Relaxed structures from a DFT study of these cases:
- MoCl5 adsorbed on a full inhibitor layer of ethanol (bound by EtOH + OH* → C2H5O* + H2O; 4.5 per nm²) on hydroxylated monoclinic ZrO2(-111), with 4.5 bridging OH per nm²
- the reaction [C2H5O]* + MoCl5 → Cl* + [C2H5O]MoCl4 at a full inhibitor layer of ethanol (bound by EtOH + OH* → C2H5O* + H2O; 4.5 per nm²) on hydroxylated monoclinic ZrO2(-111), with 4.5 bridging OH per nm²
- the reaction MoCl5 → MoCl4* + Cl* at a full inhibitor layer of ethanol (bound by EtOH + OH* → C2H5O* + H2O; 4.5 per nm²) on hydroxylated monoclinic ZrO2(-111), with 4.5 bridging OH per nm²
- MoCl5 adsorbed on a full inhibitor layer of ethanol (bound by EtOH + OH* → C2H5O* + H2O; 4.5 per nm²), less one molecule per cell, on hydroxylated monoclinic ZrO2(-111), with 4.5 bridging OH per nm²
- the reaction O-H* + MoCl5 → O-MoCl4* + HCl at a full inhibitor layer of ethanol (bound by EtOH + OH* → C2H5O* + H2O; 4.5 per nm²), less one molecule per cell, on hydroxylated monoclinic ZrO2(-111), with 4.5 bridging OH per nm²
- the reaction MoCl5 → MoCl4* + Cl* at a full inhibitor layer of ethanol (bound by EtOH + OH* → C2H5O* + H2O; 4.5 per nm²), less one molecule per cell, on hydroxylated monoclinic ZrO2(-111), with 4.5 bridging OH per nm²
- the reaction [C2H5O]* + MoCl5 → Cl* + [C2H5O]MoCl4 at a full inhibitor layer of ethanol (bound by EtOH + OH* → C2H5O* + H2O; 4.5 per nm²), less one molecule per cell, on hydroxylated monoclinic ZrO2(-111), with 4.5 bridging OH per nm²

They can include metastable forms and reference structures, such as a clean host or a free molecule. Learned potentials proposed many of the starting structures, and made any amorphous part.

A slab (C10H32O78Zr36), relaxed in r2SCAN+rVV10 with the first 45 atoms held:
156
Lattice="11.9703 0 0 -4.9808 11.1149 0 0 0 27.5" pbc="T T F"
H 0.136 2.003 6.001
H 6.455 5.707 6.001
H 0.808 9.414 6
H 7.439 2.711 6.131
H 1.79 6.416 6.131
H -3.862 10.115 6.135
O -0.314 2.757 6.399
O 6.005 6.461 6.4
O 0.357 10.167 6.4
O 7.946 3.331 6.665
O 2.297 7.037 6.664
O -3.355 10.739 6.665
O 10.665 0.424 7.316
O 5.014 4.129 7.315
O -0.636 7.834 7.316
O 4.149 0.677 7.63
O 8.146 0.699 7.563
Zr 9.684 2.355 7.648
O -1.501 4.382 7.631
O 2.496 4.404 7.561
Zr 4.033 6.059 7.648
O -3.155 8.109 7.562
O 4.819 8.087 7.63
Zr -1.617 9.764 7.647
Zr 3.741 2.632 8.046
Zr -1.91 6.337 8.046
Zr 4.411 10.042 8.046
Zr 6.226 0.108 8.101
Zr 0.575 3.813 8.1
Zr 6.894 7.518 8.101
O 1.751 2.014 8.175
O 8.07 5.719 8.178
O 2.42 9.424 8.178
Zr 0.501 0.4 8.405
Zr 6.821 4.106 8.405
Zr 1.17 7.811 8.405
O 5.89 2.14 8.743
O 0.24 5.845 8.743
O 6.559 9.55 8.743
O -0.659 2.231 9.026
O 5.661 5.936 9.027
O 0.01 9.641 9.027
O 8.57 3.07 9.241
O 2.919 6.775 9.241
O -2.731 10.48 9.241
O 3.799 3.034 9.979
O -1.861 6.719 9.983
O 4.469 10.421 9.998
O 6.683 0.176 10.317
O 1.024 3.887 10.296
O 7.352 7.606 10.317
O 0.245 0.312 10.542
O 6.563 4.021 10.537
O 0.915 7.736 10.543
Zr -0.093 5.734 10.843
Zr 5.555 2.032 10.854
Zr 6.222 9.441 10.858
O 4.247 0.468 11.021
O 4.913 7.877 11.032
Zr -0.267 2.328 11.135
O -1.404 4.164 11.054
Zr 6.053 6.033 11.135
Zr 0.394 9.747 11.174
Zr 8.615 3.532 11.27
Zr 2.96 7.255 11.28
Zr -2.677 10.969 11.255
O 9.752 1.72 11.429
O 4.112 5.447 11.448
O -1.565 9.148 11.412
Zr 8.422 0.157 11.6
Zr 2.775 3.881 11.572
Zr -2.873 7.573 11.587
O 1.795 1.884 11.872
O 8.116 5.556 11.885
O 2.457 9.275 11.915
O 7.296 1.98 12.07
O 1.65 5.697 12.05
O -3.995 9.41 12.125
O 4.527 2.92 12.433
O -1.111 6.636 12.419
O 5.229 10.312 12.475
O 6.154 6.601 13.145
O -0.184 2.799 13.157
O 0.452 10.227 13.198
O -2.313 11.093 13.401
O 8.963 3.613 13.465
O 3.302 7.35 13.478
O 8.124 0.053 13.713
O 2.484 3.784 13.689
O -3.2 7.441 13.696
Zr 1.556 1.787 14.031
Zr 7.88 5.459 14.035
Zr 2.179 9.188 14.062
O 6.545 3.918 14.196
O 0.277 0.202 14.324
Zr -3.511 9.506 14.328
Zr 7.692 2.058 14.391
Zr 4.564 3.33 14.383
Zr 2.082 5.768 14.407
Zr -1.078 6.952 14.372
O 0.924 7.584 14.356
Zr 5.252 10.713 14.421
O 0.088 5.144 14.538
O 5.713 1.51 14.67
Zr -1.253 3.553 14.66
Zr 5.104 7.289 14.664
O -1.471 8.926 14.768
O 6.521 8.947 14.833
Zr -0.675 10.994 14.769
O 9.815 1.58 14.942
O 4.188 5.367 14.938
O 4.006 9.13 15.148
O 3.294 1.807 15.154
O -2.346 5.406 15.169
O 0.401 2.629 15.733
O 6.785 6.333 15.693
O 1.075 10.078 15.719
O -2.57 10.551 16.049
O 7.782 2.618 16.319
O 1.994 5.965 16.399
H 1.997 0.198 16.467
H 7.977 7.663 16.743
H 0.002 0.896 16.781
H 6.465 4.132 16.789
C 7.308 6.807 16.922
H 0.287 7.017 16.883
C 0.256 1.951 16.969
H 1.958 8.721 16.992
C 1.27 9.575 17.035
H 0.217 5.27 17.135
H 5.913 2.49 17.163
C 6.799 3.151 17.162
C 0.882 6.141 17.218
H 10.167 2.52 17.323
H 7.909 6.015 17.379
H 5.618 8.067 17.409
H 0.314 9.199 17.422
H 1.221 1.98 17.495
H 2.764 11.046 17.538
C -0.831 2.572 17.827
C 6.172 7.221 17.836
C 1.83 10.649 17.943
H 6.109 0.365 18.037
H 5.481 6.388 17.986
H -0.596 3.61 18.069
C 7.322 3.294 18.581
H 8.195 3.95 18.598
C 1.288 6.343 18.666
H 11.038 2.025 18.768
H 1.941 7.213 18.766
H 6.545 7.543 18.811
H 2.02 10.245 18.941
H 7.622 2.322 18.976
H 1.834 5.469 19.024
H 6.557 3.716 19.237
H 0.411 6.491 19.301

A slab (C10Cl5H32MoO78Zr36, net moment 1 μB), relaxed in r2SCAN+rVV10 with the first 45 atoms held:
162
Lattice="11.9703 0 0 -4.9808 11.1149 0 0 0 27.5" pbc="T T F"
H 0.136 2.003 6.001
H 6.455 5.707 6.001
H 0.808 9.414 6
H 7.439 2.711 6.131
H 1.79 6.416 6.131
H -3.862 10.115 6.135
O -0.314 2.757 6.399
O 6.005 6.461 6.4
O 0.357 10.167 6.4
O 7.946 3.331 6.665
O 2.297 7.037 6.664
O -3.355 10.739 6.665
O 10.665 0.424 7.316
O 5.014 4.129 7.315
O -0.636 7.834 7.316
O 4.149 0.677 7.63
O 8.146 0.699 7.563
Zr 9.684 2.355 7.648
O -1.501 4.382 7.631
O 2.496 4.404 7.561
Zr 4.033 6.059 7.648
O -3.155 8.109 7.562
O 4.819 8.087 7.63
Zr -1.617 9.764 7.647
Zr 3.741 2.632 8.046
Zr -1.91 6.337 8.046
Zr 4.411 10.042 8.046
Zr 6.226 0.108 8.101
Zr 0.575 3.813 8.1
Zr 6.894 7.518 8.101
O 1.751 2.014 8.175
O 8.07 5.719 8.178
O 2.42 9.424 8.178
Zr 0.501 0.4 8.405
Zr 6.821 4.106 8.405
Zr 1.17 7.811 8.405
O 5.89 2.14 8.743
O 0.24 5.845 8.743
O 6.559 9.55 8.743
O -0.659 2.231 9.026
O 5.661 5.936 9.027
O 0.01 9.641 9.027
O 8.57 3.07 9.241
O 2.919 6.775 9.241
O -2.731 10.48 9.241
O 3.789 3.013 9.985
O -1.852 6.714 9.987
O 4.463 10.416 9.998
O 6.678 0.174 10.313
O 1.025 3.88 10.301
O 7.347 7.605 10.314
O 0.253 0.314 10.539
O 6.562 4.018 10.534
O 0.915 7.73 10.542
Zr 5.559 2.033 10.855
Zr -0.094 5.73 10.862
Zr 6.201 9.45 10.864
O 4.251 0.467 11.056
Zr -0.262 2.325 11.134
O -1.4 4.169 11.065
Zr 6.055 6.028 11.126
O 4.91 7.885 11.068
Zr 0.406 9.738 11.155
Zr 8.615 3.529 11.271
Zr 2.955 7.241 11.279
Zr -2.668 10.969 11.259
O 9.751 1.732 11.405
O 4.098 5.445 11.411
O -1.563 9.146 11.415
Zr 8.434 0.167 11.61
Zr 2.775 3.875 11.589
Zr -2.861 7.554 11.571
O 1.799 1.864 11.895
O 8.124 5.553 11.873
O 2.463 9.273 11.909
O 7.299 1.977 12.064
O 1.641 5.684 12.061
O -3.995 9.405 12.103
O 4.55 2.962 12.431
O -1.098 6.651 12.46
O 5.257 10.401 12.472
O 6.144 6.515 13.124
O -0.191 2.789 13.155
O 0.433 10.174 13.184
O 8.938 3.61 13.466
O 3.256 7.314 13.479
O -2.364 11.054 13.465
O 8.126 0.039 13.717
O 2.464 3.759 13.704
O -3.186 7.438 13.671
Zr 7.854 5.444 14.032
Zr 1.541 1.77 14.064
Zr 2.183 9.164 14.055
Zr -3.609 9.447 14.234
Zr 7.709 2.035 14.418
Zr 4.558 3.296 14.393
O 6.567 3.881 14.356
Zr 2.052 5.753 14.436
Zr -1.117 6.997 14.437
O 0.873 7.609 14.392
O 0.298 0.161 14.522
O 5.705 1.458 14.526
O 6.411 8.887 14.508
Zr 5.226 10.7 14.469
O 0.056 5.197 14.589
Zr 5.078 7.257 14.629
Zr -1.254 3.568 14.653
Zr -0.584 10.988 14.734
O 9.809 1.621 14.93
O 4.209 5.314 14.862
O -1.64 9.052 14.949
O -2.367 5.407 15.148
O 3.987 9.099 15.117
O 3.294 1.737 15.152
O 6.788 6.405 15.642
O 0.434 2.701 15.686
O 1.147 10.091 15.705
O 7.592 2.23 16.4
O 2.139 5.92 16.391
O -3.897 9.245 16.644
H 2.144 8.561 16.671
H 0.306 1.034 16.875
H 5.835 3.218 16.873
H 7.075 4.795 16.893
C 1.398 9.334 16.899
C 0.381 2.119 16.987
C 6.905 5.873 16.962
H 5.858 1.483 17.191
C 6.482 2.385 17.232
H 0.482 8.814 17.177
H 10.219 2.362 17.306
H 0.425 5.362 17.349
H 4.777 5.723 17.291
H 7.791 6.309 17.431
H 1.324 2.328 17.499
Cl 5.24 10.312 17.487
C 1.401 5.817 17.573
Cl -1.362 10.882 17.56
H 2.667 10.891 17.663
C -0.802 2.655 17.769
C 5.656 6.175 17.758
H 5.509 7.259 17.836
Cl -1.516 7.516 17.796
H -0.753 3.745 17.852
H 1.198 6.818 17.972
C 1.909 10.201 18.028
Mo -3.027 9.272 18.08
H 2.454 4.04 18.196
H 6.254 10.754 18.192
H 1.108 10.78 18.484
C 2.139 4.997 18.616
C 6.896 2.666 18.662
H 7.501 3.573 18.723
H -0.805 2.257 18.786
H 5.74 5.791 18.777
H 2.359 9.573 18.8
H 7.493 1.837 19.045
H 3.028 5.525 18.963
H 6.018 2.787 19.301
Cl -3.922 11.031 19.378
H 1.497 4.804 19.479
Cl 7.93 7.917 19.647

A slab (C10Cl4H31MoO78Zr36, net moment 1 μB), relaxed in r2SCAN+rVV10 with the first 45 atoms held:
160
Lattice="11.9703 0 0 -4.9808 11.1149 0 0 0 27.5" pbc="T T F"
H 0.136 2.003 6.001
H 6.455 5.707 6.001
H 0.808 9.414 6
H 7.439 2.711 6.131
H 1.79 6.416 6.131
H -3.862 10.115 6.135
O -0.314 2.757 6.399
O 6.005 6.461 6.4
O 0.357 10.167 6.4
O 7.946 3.331 6.665
O 2.297 7.037 6.664
O -3.355 10.739 6.665
O 10.665 0.424 7.316
O 5.014 4.129 7.315
O -0.636 7.834 7.316
O 4.149 0.677 7.63
O 8.146 0.699 7.563
Zr 9.684 2.355 7.648
O -1.501 4.382 7.631
O 2.496 4.404 7.561
Zr 4.033 6.059 7.648
O -3.155 8.109 7.562
O 4.819 8.087 7.63
Zr -1.617 9.764 7.647
Zr 3.741 2.632 8.046
Zr -1.91 6.337 8.046
Zr 4.411 10.042 8.046
Zr 6.226 0.108 8.101
Zr 0.575 3.813 8.1
Zr 6.894 7.518 8.101
O 1.751 2.014 8.175
O 8.07 5.719 8.178
O 2.42 9.424 8.178
Zr 0.501 0.4 8.405
Zr 6.821 4.106 8.405
Zr 1.17 7.811 8.405
O 5.89 2.14 8.743
O 0.24 5.845 8.743
O 6.559 9.55 8.743
O -0.659 2.231 9.026
O 5.661 5.936 9.027
O 0.01 9.641 9.027
O 8.57 3.07 9.241
O 2.919 6.775 9.241
O -2.731 10.48 9.241
O 3.793 3.019 9.981
O -1.856 6.719 9.986
O 4.469 10.42 9.992
O 6.674 0.175 10.312
O 1.024 3.88 10.3
O 7.351 7.605 10.313
O 0.251 0.309 10.542
O 6.563 4.024 10.536
O 0.911 7.733 10.54
Zr 5.555 2.035 10.853
Zr -0.097 5.734 10.856
Zr 6.217 9.442 10.853
O 4.912 7.881 11.046
O 4.248 0.464 11.055
Zr -0.264 2.324 11.136
O -1.404 4.17 11.055
Zr 6.054 6.032 11.137
Zr 0.4 9.74 11.163
Zr 8.614 3.539 11.27
Zr 2.959 7.249 11.271
Zr -2.671 10.961 11.27
O 9.752 1.73 11.418
O 4.104 5.445 11.429
O -1.564 9.146 11.422
Zr 8.425 0.166 11.589
Zr 2.774 3.876 11.578
Zr -2.867 7.56 11.579
O 1.801 1.859 11.891
O 8.121 5.561 11.885
O 2.461 9.275 11.894
O 1.645 5.694 12.048
O 7.299 1.983 12.056
O -4.001 9.401 12.123
O 4.537 2.94 12.427
O -1.1 6.659 12.449
O 5.245 10.355 12.455
O -0.188 2.809 13.147
O 6.154 6.572 13.139
O 0.439 10.18 13.201
O 8.957 3.625 13.466
O 3.276 7.331 13.472
O -2.338 11.043 13.489
O 8.124 0.047 13.688
O 2.468 3.77 13.683
O -3.175 7.456 13.686
Zr 2.198 9.171 14.045
Zr 1.546 1.778 14.05
Zr 7.862 5.453 14.052
O 6.555 3.891 14.237
Zr -3.582 9.458 14.29
O 0.282 0.182 14.411
Zr 7.719 2.05 14.386
Zr 4.558 3.314 14.382
Zr 2.061 5.757 14.397
Zr -1.102 7.001 14.419
O 0.889 7.604 14.38
Zr 5.239 10.712 14.41
O 0.056 5.196 14.545
O 5.723 1.484 14.599
Zr -1.248 3.578 14.654
Zr 5.08 7.273 14.653
O 6.457 8.909 14.685
Zr -0.565 11.006 14.775
O 9.817 1.594 14.91
O 4.184 5.329 14.882
O -1.626 9.034 15.019
O 3.296 1.762 15.121
O 4.01 9.13 15.115
O -2.355 5.428 15.166
O 6.77 6.338 15.643
O 0.423 2.695 15.673
O 1.194 10.073 15.691
O 7.706 2.441 16.336
O 2.069 5.922 16.374
H 2.112 8.534 16.717
O -3.734 9.866 16.696
H 6.152 3.696 16.842
C 1.539 9.445 16.932
H 0.398 1.124 17
C 0.371 2.219 17.015
H 0.386 6.929 17.007
C 6.818 6.422 17.064
H 5.918 1.985 17.23
C 6.67 2.787 17.209
H 4.667 6.187 17.245
H 5.234 7.897 17.248
H 10.18 2.264 17.254
H 0.403 5.188 17.299
C 1.036 6.084 17.301
H 3.245 10.716 17.286
H 7.597 7.13 17.354
H 0.621 9.134 17.435
Cl 3.909 0.045 17.512
H 1.268 2.567 17.536
H 7.086 5.449 17.479
C 5.459 6.869 17.575
C -0.893 2.686 17.716
H -0.968 3.78 17.711
C 2.351 10.37 17.807
H 6.743 0.125 18.095
Mo -3.014 9.885 18.232
Cl -1.643 8.073 18.523
C 7.201 3.031 18.608
H 7.979 3.797 18.594
C 1.583 6.327 18.694
H 5.432 6.904 18.664
H 2.194 7.232 18.716
H 2.658 9.848 18.717
H -0.882 2.376 18.762
H 7.643 2.116 19.006
H 2.21 5.487 18.998
H 6.402 3.351 19.281
H 0.774 6.439 19.417
Cl 7.367 8.815 19.53
Cl 1.637 0.575 19.624

A slab (C10H32O78Zr36), relaxed in r2SCAN+rVV10 with the first 45 atoms held:
156
Lattice="11.9703 0 0 -4.9808 11.1149 0 0 0 27.5" pbc="T T F"
H 0.136 2.003 6.001
H 6.455 5.707 6.001
H 0.808 9.414 6
H 7.439 2.711 6.131
H 1.79 6.416 6.131
H -3.862 10.115 6.135
O -0.314 2.757 6.399
O 6.005 6.461 6.4
O 0.357 10.167 6.4
O 7.946 3.331 6.665
O 2.297 7.037 6.664
O -3.355 10.739 6.665
O 10.665 0.424 7.316
O 5.014 4.129 7.315
O -0.636 7.834 7.316
O 4.149 0.677 7.63
O 8.146 0.699 7.563
Zr 9.684 2.355 7.648
O -1.501 4.382 7.631
O 2.496 4.404 7.561
Zr 4.033 6.059 7.648
O -3.155 8.109 7.562
O 4.819 8.087 7.63
Zr -1.617 9.764 7.647
Zr 3.741 2.632 8.046
Zr -1.91 6.337 8.046
Zr 4.411 10.042 8.046
Zr 6.226 0.108 8.101
Zr 0.575 3.813 8.1
Zr 6.894 7.518 8.101
O 1.751 2.014 8.175
O 8.07 5.719 8.178
O 2.42 9.424 8.178
Zr 0.501 0.4 8.405
Zr 6.821 4.106 8.405
Zr 1.17 7.811 8.405
O 5.89 2.14 8.743
O 0.24 5.845 8.743
O 6.559 9.55 8.743
O -0.659 2.231 9.026
O 5.661 5.936 9.027
O 0.01 9.641 9.027
O 8.57 3.07 9.241
O 2.919 6.775 9.241
O -2.731 10.48 9.241
O 3.801 3.034 9.981
O -1.858 6.725 9.981
O 4.47 10.428 9.997
O 6.684 0.179 10.317
O 1.026 3.889 10.295
O 7.351 7.607 10.315
O 0.245 0.313 10.542
O 6.562 4.021 10.538
O 0.915 7.735 10.545
Zr -0.092 5.733 10.841
Zr 5.557 2.031 10.853
Zr 6.221 9.443 10.857
O 4.248 0.466 11.015
O -1.407 4.163 11.034
O 4.912 7.878 11.026
Zr -0.268 2.331 11.133
Zr 6.05 6.035 11.138
Zr 0.395 9.748 11.178
Zr 8.615 3.537 11.268
Zr 2.96 7.257 11.278
Zr -2.676 10.969 11.255
O 9.755 1.724 11.438
O 4.112 5.446 11.448
O -1.561 9.143 11.419
Zr 8.423 0.16 11.599
Zr 2.775 3.879 11.575
Zr -2.876 7.572 11.582
O 1.795 1.885 11.867
O 8.11 5.561 11.881
O 2.463 9.282 11.908
O 7.298 1.982 12.073
O 1.651 5.695 12.052
O -3.996 9.412 12.119
O 4.528 2.908 12.438
O -1.132 6.601 12.42
O 5.225 10.311 12.474
O -0.171 2.841 13.151
O 6.151 6.607 13.15
O 0.453 10.244 13.199
O -2.307 11.094 13.397
O 8.973 3.624 13.458
O 3.324 7.354 13.468
O 8.128 0.063 13.721
O 2.489 3.787 13.692
O -3.2 7.449 13.694
Zr 1.568 1.788 14.023
Zr 7.883 5.467 14.032
Zr 2.19 9.19 14.053
O 6.549 3.92 14.182
O 0.91 7.6 14.216
O 0.272 0.21 14.3
Zr -3.516 9.512 14.323
Zr 7.705 2.074 14.386
Zr 4.572 3.33 14.385
Zr 2.086 5.791 14.393
Zr -1.076 6.968 14.364
Zr 5.256 10.721 14.419
O 0.108 5.178 14.623
O 5.737 1.51 14.723
Zr -1.244 3.567 14.661
Zr 5.099 7.29 14.674
O -1.472 8.935 14.772
O 6.517 8.955 14.834
Zr -0.669 10.991 14.776
O 9.828 1.599 14.944
O 4.189 5.354 14.936
O 3.306 1.799 15.149
O 4.005 9.138 15.146
O -2.344 5.413 15.159
O 0.441 2.634 15.695
O 6.789 6.333 15.694
O 1.081 10.04 15.726
O -2.613 10.554 16.038
O 7.816 2.661 16.313
O 2.087 6.277 16.34
H 1.941 0.194 16.454
H 7.983 7.67 16.734
H 7.215 0.237 16.843
H 6.474 4.149 16.8
H 0.75 7.771 16.808
H -0.03 1.043 16.923
C 7.319 6.811 16.919
C 0.3 2.093 16.992
C 1.613 10.454 16.979
H 0.169 6.113 17.063
C 1.057 6.768 17.148
H 5.95 2.493 17.156
C 6.824 3.168 17.162
H 10.258 2.819 17.329
H 7.929 6.023 17.373
H 5.624 8.06 17.413
H 2.26 9.66 17.369
H 1.279 2.111 17.492
H 4.834 0.449 17.587
C -0.716 2.893 17.785
H -0.41 3.941 17.843
C 6.188 7.221 17.84
H 5.503 6.384 17.999
C 0.487 10.746 17.951
H -0.143 9.864 18.089
C 7.343 3.3 18.583
H 8.201 3.976 18.614
C 1.49 6.832 18.602
H 2.363 7.48 18.707
H -0.815 2.512 18.804
H 6.566 7.551 18.81
H 0.88 11.056 18.922
H 7.666 2.328 18.962
H 1.763 5.837 18.962
H 6.568 3.693 19.246
H 0.687 7.224 19.232

A slab (C10H32O78Zr36), relaxed in r2SCAN+rVV10 with the first 45 atoms held:
156
Lattice="11.9703 0 0 -4.9808 11.1149 0 0 0 27.5" pbc="T T F"
H 0.136 2.003 6.001
H 6.455 5.707 6.001
H 0.808 9.414 6
H 7.439 2.711 6.131
H 1.79 6.416 6.131
H -3.862 10.115 6.135
O -0.314 2.757 6.399
O 6.005 6.461 6.4
O 0.357 10.167 6.4
O 7.946 3.331 6.665
O 2.297 7.037 6.664
O -3.355 10.739 6.665
O 10.665 0.424 7.316
O 5.014 4.129 7.315
O -0.636 7.834 7.316
O 4.149 0.677 7.63
O 8.146 0.699 7.563
Zr 9.684 2.355 7.648
O -1.501 4.382 7.631
O 2.496 4.404 7.561
Zr 4.033 6.059 7.648
O -3.155 8.109 7.562
O 4.819 8.087 7.63
Zr -1.617 9.764 7.647
Zr 3.741 2.632 8.046
Zr -1.91 6.337 8.046
Zr 4.411 10.042 8.046
Zr 6.226 0.108 8.101
Zr 0.575 3.813 8.1
Zr 6.894 7.518 8.101
O 1.751 2.014 8.175
O 8.07 5.719 8.178
O 2.42 9.424 8.178
Zr 0.501 0.4 8.405
Zr 6.821 4.106 8.405
Zr 1.17 7.811 8.405
O 5.89 2.14 8.743
O 0.24 5.845 8.743
O 6.559 9.55 8.743
O -0.659 2.231 9.026
O 5.661 5.936 9.027
O 0.01 9.641 9.027
O 8.57 3.07 9.241
O 2.919 6.775 9.241
O -2.731 10.48 9.241
O 3.799 3.032 9.982
O -1.861 6.722 9.983
O 4.471 10.431 9.997
O 6.683 0.179 10.316
O 1.026 3.888 10.295
O 7.351 7.604 10.319
O 0.246 0.314 10.542
O 6.564 4.023 10.537
O 0.914 7.734 10.545
Zr -0.092 5.733 10.841
Zr 5.557 2.032 10.854
Zr 6.221 9.444 10.857
O 4.249 0.467 11.022
O -1.406 4.163 11.04
O 4.914 7.879 11.031
Zr -0.266 2.33 11.131
Zr 6.052 6.035 11.137
Zr 0.396 9.746 11.178
Zr 8.615 3.535 11.271
Zr 2.96 7.256 11.279
Zr -2.675 10.969 11.253
O 9.755 1.725 11.441
O 4.11 5.448 11.442
O -1.562 9.142 11.416
Zr 8.421 0.161 11.598
Zr 2.777 3.881 11.577
Zr -2.875 7.57 11.584
O 1.798 1.886 11.87
O 8.108 5.556 11.892
O 2.465 9.282 11.906
O 7.296 1.984 12.073
O 1.651 5.694 12.051
O -3.995 9.412 12.119
O 4.54 2.929 12.44
O -1.132 6.604 12.418
O 5.226 10.318 12.471
O -0.169 2.835 13.148
O 6.145 6.581 13.158
O 0.453 10.23 13.197
O -2.31 11.095 13.397
O 8.957 3.62 13.469
O 3.325 7.352 13.47
O 8.132 0.06 13.721
O 2.491 3.788 13.695
O -3.207 7.445 13.695
Zr 1.567 1.789 14.027
Zr 7.873 5.466 14.043
Zr 2.19 9.186 14.053
O 0.913 7.594 14.218
O 0.271 0.212 14.31
O 6.553 3.924 14.266
Zr -3.517 9.512 14.318
Zr 7.702 2.061 14.4
Zr 4.568 3.326 14.392
Zr 2.087 5.789 14.396
Zr -1.075 6.965 14.361
Zr 5.252 10.72 14.416
O 0.105 5.172 14.601
O 5.721 1.496 14.668
Zr -1.242 3.565 14.651
Zr 5.102 7.287 14.681
O -1.473 8.931 14.761
O 6.506 8.956 14.799
Zr -0.67 10.988 14.77
O 9.827 1.604 14.949
O 4.188 5.361 14.949
O 3.303 1.801 15.156
O -2.344 5.408 15.158
O 4.004 9.134 15.15
O 0.436 2.638 15.698
O 6.799 6.382 15.747
O 1.077 10.037 15.718
O -2.609 10.55 16.036
O 7.741 2.501 16.361
O 2.041 6.243 16.351
H 8.383 7.569 16.38
H 1.946 0.191 16.454
C 7.483 7.077 16.787
H 0.641 7.688 16.788
H -0.039 1.032 16.906
H 7.189 0.118 16.969
C 0.28 2.085 16.989
H 5.804 2.315 17.026
H 6.442 3.969 16.984
H 0.115 6.008 17.026
C 1.579 10.334 17.018
C 0.976 6.694 17.134
C 6.708 2.924 17.207
H 6.844 7.881 17.17
H 10.22 2.77 17.314
H 2.211 9.503 17.349
H 1.25 2.108 17.503
H 8.521 5.345 17.518
H 4.801 0.293 17.691
C -0.758 2.866 17.775
H -0.473 3.92 17.835
C 7.895 6.15 17.907
H -0.219 9.667 18.011
C 0.43 10.544 17.984
H 7.02 5.715 18.392
C 1.365 6.771 18.6
C 7.112 2.786 18.665
H 8.465 6.705 18.656
H 2.205 7.456 18.735
H -0.853 2.483 18.793
H 7.357 1.747 18.891
H 7.991 3.396 18.879
H 1.669 5.788 18.963
H 0.8 10.74 18.992
H 0.527 7.125 19.206
H 6.301 3.103 19.325
